Calculations on HCl* on I-precovered Ir(111), 5.8 I nm⁻² (1.03 nm² cell) with rev-vdW-DF2 yield a r(Cl–H) within the adsorbate of 1.36 Å.
With rev-vdW-DF2, we obtain for HCl/MoSi₂(101̄1) (hexagonal phase, Si termination) (remark: some starts fell apart, so it may be short-lived) a r(Cl–H) within the adsorbate of 1.31 Å.